DFT results

r2SCAN meta-GGA predicts that the Cu_Ru-O_i pair in Ru (P6_3/mmc) (96-site supercell, pair separation 3.10 Å, 2 common host neighbors, O coordinated by 4 Ru) has a change in the relaxation volume on pairing of 0.0 Å³, a largest displacement of a host atom of 0.38 Å, a Bader charge of Cu of 0.05 e, a shortest Cu-Ru distance of 2.64 Å, a displacement of Cu off the lattice site of 0.01 Å and a Bader charge of O of -0.96 e.
r2SCAN meta-GGA gives the pair of substitutional Ti on the Al site and off-centre substitutional O on the Ni site in AlNi (Pm-3m) (CsCl-type, supercell with 108 lattice sites, 4.50 Å apart after relaxation, sites 4.75 Å apart in the perfect lattice, no host neighbours in common, O next to 4 Al and 1 Ni atoms) a change in the relaxation volume on pairing of 0.1 Å³, a largest displacement of a host atom of 0.29 Å, a Bader charge of Ti of 1.38 e, a shortest Ti-Ni distance of 2.45 Å, a displacement of Ti off the lattice site of 0.02 Å and a Bader charge of O of -1.72 e.